DFT results

MnFe<sub>3</sub>B<sub>8</sub> (Pm) by DFT (r2SCAN) → density 5.98 g/cm³, energy above competing phases 109 meV/atom, cohesive energy 5.68 eV/atom, states at Fermi level 0.42 per eV per atom
Nb<sub>3</sub>C<sub>3</sub>Sb (Pmmm) by DFT (r2SCAN) → density 6.60 g/cm³, energy above competing phases 521 meV/atom, cohesive energy 6.41 eV/atom, states at Fermi level 0.44 per eV per atom
Nb<sub>3</sub>Mo<sub>2</sub>C (C2/m) by DFT (r2SCAN) → density 8.62 g/cm³, energy above competing phases 146 meV/atom, cohesive energy 6.57 eV/atom, states at Fermi level 0.51 per eV per atom
CuRuO<sub>3</sub> (P2/m) by DFT (r2SCAN) → density 6.56 g/cm³, energy above competing phases 62 meV/atom, cohesive energy 4.70 eV/atom, states at Fermi level 0.19 per eV per atom
MgW3N6 (R3m) by DFT (r2SCAN) → density 11.44 g/cm³, energy above competing phases 62 meV/atom, cohesive energy 6.08 eV/atom
Ga<sub>5</sub>C (C2/m) by DFT (r2SCAN) → density 5.65 g/cm³, energy above competing phases 33 meV/atom, cohesive energy 3.60 eV/atom, states at Fermi level 0.15 per eV per atom
HfSbPS6 (P-1) by r²SCAN+rVV10 → density 3.84 g/cm³, energy above competing phases 29 meV/atom, cohesive energy 4.28 eV/atom
P2O5 (P21/m) by r²SCAN+rVV10 → density 2.91 g/cm³, energy above competing phases 32 meV/atom, cohesive energy 5.18 eV/atom; vs expt.: P4O10 (H-form, R3c): density 2.3 g/cm³; P4O10 (phase not stated): cohesive energy 6734.3 kJ/mol (enthalpy of atomisation at 298.15 K)